| Formula | Method | Remark | Energy of the defect at the boundary minus that of the same defect in bulk CoSi<sub>2</sub> [eV] |
|---|---|---|---|
| diffusion of the Si vacancy along the Σ11 (113)[1-10] symmetric tilt grain boundary in fluorite CoSi2 | PBEsol | not checked against measurements | -1.66 |